Relaxed structures from a DFT study of interstitial O in YAl3N4 (Cm)

They can include metastable forms and reference structures, such as a clean host or a free molecule. Learned potentials proposed many of the starting structures, and made any amorphous part.

A periodic cell (Al27N36OY9, charge +2), relaxed in DD-RSH-CAM with forces of up to 0.23 eV/Å left:
73
Lattice="0 -9.8123 0 9.1326 0 5.0285 -8.6343 -4.9061 5.0669" pbc="T T T"
N 0.001 -8.219 1.254
N 0 -4.892 1.252
N 0.132 -1.648 1.326
Al 1.724 -8.205 2.013
Al 1.723 -4.9 2.014
Al 1.831 -1.647 2.062
Al -1.409 -8.178 2.411
Al -1.409 -4.93 2.41
Al -1.382 -1.648 2.384
N -1.271 -9.829 3.365
N -1.282 -6.554 3.423
N -1.272 -3.279 3.365
N 4.654 -1.647 3.422
N 4.774 -8.209 3.483
N 4.769 -4.896 3.485
N 1.248 -8.162 3.851
N -4.7 -6.551 3.94
N 1.248 -4.942 3.851
N 1.275 -1.646 3.926
N -4.57 -9.822 4.02
N -4.57 -3.283 4.022
N 7.057 -6.547 4.209
Al 0.377 -9.789 4.297
Al 0.377 -3.316 4.296
Al 0.345 -6.553 4.388
Al 6.27 -1.647 4.438
Al -5.522 -8.21 4.481
Al -5.523 -4.895 4.481
Al 6.25 -8.414 4.657
Al 6.246 -4.692 4.659
Al -5.043 -11.459 4.913
Y 3.147 -8.19 4.976
Y -2.784 -6.557 5.01
Y 3.145 -4.918 4.978
Y -8.278 -11.463 5.084
Y 3.188 -11.46 5.066
Y -2.564 -9.822 5.103
Y -2.562 -3.282 5.106
O -3.568 -11.458 6.054
N 0.023 -9.71 6.245
N 0.023 -3.397 6.244
N -6.284 -11.459 6.296
N 3.302 -6.555 6.309
N 3.384 -9.785 6.356
N -2.62 -8.179 6.38
N -2.619 -4.931 6.378
N 3.384 -3.322 6.356
N -5.859 -8.208 6.516
N 5.96 -8.206 6.54
N 0.081 -6.553 6.499
N -5.858 -4.897 6.517
N 5.958 -4.897 6.544
N 5.982 -1.646 6.472
Al -0.036 -11.46 6.904
Al -0.904 -8.141 7.092
Al 4.976 -6.552 7.113
Al -0.903 -4.966 7.091
Al 5.043 -9.843 7.177
Al 5.042 -3.262 7.179
Al 1.919 -9.732 7.409
Al 1.918 -3.376 7.409
Al -4.094 -8.181 7.491
Al 1.873 -6.555 7.47
Al -4.092 -4.927 7.49
Al -3.681 -11.457 7.781
N -1.641 -11.454 8.002
N 1.457 -11.46 7.955
N 1.999 -8.202 8.457
N 1.999 -4.907 8.456
N -1.442 -8.157 8.99
N -1.44 -4.949 8.989
Y 0.485 -8.153 10.048
Y 0.487 -4.955 10.047
